gas-phase reaction Ru(cymene) + Si(OH)(NH2)3 → RuH(OSi(NH2)3)(cymene), second reactant: a molecular model of a silanol on nitride; surface modeled: silicon nitride; cymene: p-cymene
functional: transition-state theory with Eckart tunneling on ωB97M-V//ωB97X-D3(BJ) (ωB97X-V for some structures)
remark: not checked against measurements; another of the model's groups binds in the highest saddle, which may lie too low; needs a change of spin, so may be far slower; overstated, as the saddle lies below the reactants
log10(k∞/cm³ molecule⁻¹ s⁻¹) at 100 °C on the singlet surface: -9.6
log10(k∞/cm³ molecule⁻¹ s⁻¹) at 200 °C on the singlet surface: -9.8
log10(k∞/cm³ molecule⁻¹ s⁻¹) at 300 °C on the singlet surface: -10.9
log10(k∞/cm³ molecule⁻¹ s⁻¹) at 400 °C on the singlet surface: -11.9

gaseous PbBr3⁺, rearranged, cation of: lead tribromide
functional: ωB97M-V//ωB97X-D3(BJ)
2S+1 (ground state): 1

O interstitial near the amorphous SiO2/amorphous InGaZnO4 interface, 3.2 Å into the amorphous InGaZnO4 from interface 2, bonded to 2 In + 1 O at charge +1, bonded to 3 In + 1 Zn at charge -2
functional: TASK
remark: one site in one model; shallow levels aren't counted; includes a wider rearrangement of the stack
thermodynamically stable charge state with EF at the valence band maximum of amorphous InGaZnO4: 1 e
q at EF = E_CBM of amorphous InGaZnO4: -2 e

gas-phase reaction (CH3)3CNH2 → CH3C(CH3)NH2 + CH3
functional: CCSD(T)//PBE0-D3(BJ)
reaction enthalpy at 298 K: 343.9 kJ mol⁻¹

baddeleyite (zirconia), N in an interstitial position (N_i), charge +2, spin 1/2, about C1 symmetry, nucleus: O with 1 N at 1.36 Å and 3 Zr at 2.26 to 2.44 Å, 1.36 Å from the atom with the most spin
functional: HSE
p contribution to the site's PAW-sphere spin magnetisation: 0.086 electrons

gas-phase reaction BiCl2(NHtBu) → BiCl2 + NHtBu
functional: ωB97M(2)//PBE0-D3(BJ)
remark: not checked against measurements
reaction enthalpy for bond cleavage at 298 K: 227.5 kJ mol⁻¹

amorphous InGaZnO_x (In/Ga/Zn molar ratio 3/1/1), In atom (with a share of the trapped electrons; neighbours O at 2.04, 2.06, 2.17 and 2.36 Å; nearest metal Ga at 2.66 Å; 1.77 Å from the defect) at an O vacancy (charge 0; the missing O was bonded to 3 In and 1 Ga; nearest metals Ga at 1.6 Å, In at 1.8 Å, In at 2.4 Å, In at 2.7 Å and In at 3.4 Å)
functional: r²SCAN
remark: such values missed their lab check, which had only other elements; a learned potential made the glass
¹¹⁵In quadrupolar coupling constant C_Q: -226 MHz
EFG tensor asymmetry: 0.60

gas-phase abstraction Ru(EtCp)2 + H → Ru(cyclo[C(CH2CH2)CHCHCHCH])(EtCp) + H2
functional: r2SCAN-D4//ωB97X-D3(BJ)
remark: the same calculation in ωB97M-V missed its lab check on transition metals' reaction enthalpies
enthalpy of reaction at 298 K: -27.7 kJ mol⁻¹

ordered In0.125Al0.875N in Cm, Cr in an interstitial position (Cr_i), ordered alloy
functional: DD-RSH-CAM
remark: a lower state may be missing; this method missed its lab check on levels
luminescence band width at 300 K for capture of an electron by the defect with charge +3: 0.72 eV

clean RuAl(110) slab, C atom (bonded to H and 2 C, and to Ru of the surface; one of 2 alike) of intact adsorbed Pt(MeCp)Me3, coverage 1.00 × 10¹⁴ cm⁻²
functional: RPBE ΔSCF on r2SCAN+rVV10 geometries
remark: its lab check passed, but had no case like this; partly dissociated, with a bond stretched by over 18%; at best metastable, as a reacted form is lower
C 1s BE (vs. EF, one-point calibration to experiment): 283.82 eV

isolated Cl⁰–Br⁰ atom pair, lowest-lying state found, central collision (b = 0), energy in the centre-of-mass frame
functional: scalar-relativistic MP2
remark: not checked against measurements
r_min at 1000 eV: 0.526 Å

gas-phase reaction Ru(C2H5)Cp(CO)2 → Ru(C2H5)(CO)2 + Cp
functional: a collision-limit estimate on CCSD(T)//PBE0-D3(BJ) with Lindemann falloff
remark: not checked against measurements
log10 of the upper limit to the rate constant in s⁻¹ at 300 °C in 100 Pa of N2: -15.6